Simulation summary

| Compound | Space group | Method | Formation energy [eV/atom] | measured |
|---|---|---|---|---|
| orthorhombic hafnium silicate | Cmmm | DFT (PBEsol) | -3.04 | HfSiO4 (hafnon (zircon structure), I41/amd): formation enthalpy -2050.6 kJ/mol (298 K, drop solution calorimetry) |